* reaction Mo((CH3)3CN)2Cl2* + Al(CH3)2* → Mo((CH3)3CN)2Cl* + Al(CH3)2Cl* on Mo(110): optB88-vdW//rev-vdW-DF2 (remark: this method puts whole depositions too far uphill) energy of reaction with all species adsorbed separately 0.31 eV
* gaseous GaMe2(tBu), name: (tert-butyl)dimethylgallium: B2GP-PLYP-D3(BJ)//ωB97X-D3(BJ) (remark: not checked against measurements) first adiabatic ionization energy 7.49 eV
* Cu2O(100) with 5.6 bridging OH/nm² (model of native copper oxide), reaction Hf(NO3)4 → Hf(NO3)3* + NO3*, slab cell with a surface area of 1.43 nm²: rev-vdW-DF2//r2SCAN+rVV10 (remark: not checked against measurements) reaction energy before product desorption, relative to the separated reactants, with the surface annealed -1.22 eV
* clean (110)-oriented InP surface, O atom (bonded to C, and to In of the surface) of intact adsorbed acetic acid, coverage 0.68 × 10¹⁴ cm⁻²: r2SCAN ΔSCF on r2SCAN+rVV10 geometries (remark: not checked against measurements) initial-state O 1s chemical shift referenced to C-bonded O in the free AcOH molecule 1.61 eV